First-principles data

Q: What does HISS give for a (101)-oriented Rh5Zn4Si surface (space group #123) (5.8-Å-thick slab)?
A: The electronic density of states near the Fermi level (within about 0.2 eV) is 0.370 states/eV per atom.

Task: estimate the DFT-LDA result for SnPb6GeSe8 (space group #8) (remark: doubtful: it includes the strain energy of another functional's geometry).
Answer: enthalpy of formation -0.28 eV/atom

Task: estimate the DFT (r2SCAN) result for Mg2Pt4AlGa3 (space group #42) (remark: doubtful: the k-mesh, or the interpolation on it, may be too coarse).
Answer: a-axis length 8.091 Å and cell length c 19.22 Å

Q: What does LAK give for a (100)-oriented Sr2HfTe4 surface (space group #55) (8.2-Å-thick slab) (remark: doubtful: it includes the strain energy of another functional's geometry)?
A: The γ_surf is 0.59 J/m².

Q: What does HSE12s give for a (100)-oriented Ba2In3Bi2 surface (space group #12) (17.3-Å-thick slab)?
A: The electronic density of states near the Fermi level (within about 0.2 eV) is 0.420 states/eV per atom.

Q: What does DFT (PBEsol) give for the (110) surface of HfZrAg (space group P4/mmm) (6.8 Å film)?
A: The electronic density of states near the Fermi level (within about 0.2 eV) is 1.519 states/eV per atom.

Task: estimate the DFT (r2SCAN) result for La2RuIr3 (space group #194).
Answer: electronic density of states near the Fermi level (within about 0.4 eV) 0.741 states/eV per atom

Task: estimate the DFT (r2SCAN) result for IrNi2Ge (space group #123).
Answer: a-axis length 3.626 Å and cell length c 3.722 Å

Task: estimate the DFT-LDA result for neutral Al_{P} in SrAl2P2 (space group #194) (40-atom host supercell) (remark: doubtful: the moment doesn't fit the electron count, so bands are partly filled on this k-mesh).
Answer: net μ_spin per cell 1.054 μ_B and maximum local spin moment 0.079 μ_B

Task: estimate the MACE-MPA-0+D3(BJ) (machine-learned potential) result for a sheet of NbOBr2 (space group #5) (layer count 2).
Answer: cleavage energy E_cl 0.28 J/m²

Q: What does N12-SX give for the (100) surface of Sc3AuO6 (space group P-1) (12.7 Å film)?
A: The ionization potential is 6.49 eV.

Q: What does hybrid DFT (HSE06) give for the (11-20) surface of KBaSb (space group P63/mmc) (6.0 Å film)?
A: The ionization potential is 2.66 eV.